First-principles data

| formula | space group | case | theory | remark | result |
|---|---|---|---|---|---|
| MgZnO2 | Cm | (010) surface, 8.2 Å thick | PBE+D3 | - | ionization potential 5.76 eV |
| Zn5S2Se2Te | Imm2 | - | HSE03 | - | theoretical electronic band gap 1.96 eV |
| hexagonal Pd2Ge | P-62m | - | RPBE | - | D(E) averaged from about 0.4 eV below to about 0.4 eV above E_F 0.237 states/eV per atom |
| cubic Cs2SnBr6 | - | (111) surface, 18.7 Å thick | PBEsol | - | nearest-neighbor distance averaged over all atoms 2.877 Å; slab thickness between the outermost nuclei 15.52 Å; minimum interatomic distance 2.613 Å |
| Si | - | (111) surface, 15.7 Å film with H-terminated surfaces | PBEsol | - | ionization potential 4.68 eV |
| Al4HfZrO10 | Amm2 | - | PBE | doubtful | m_e* 4.31 m0 |
| LiAgCl2 | R-3m | neutral silver vacancy defect, calculated in a cell of 28 atoms | PBEsol | - | average outward breathing displacement of the defect's nearest neighbours 0.063 Å; largest displacement magnitude among host-lattice atoms 0.135 Å |
| Mg2SnGeO6 | R3 | - | HSE06 | - | theoretical widest gap in the density of states around E_F 3.974 eV; theoretical gap between the highest occupied and lowest unoccupied levels 3.974 eV |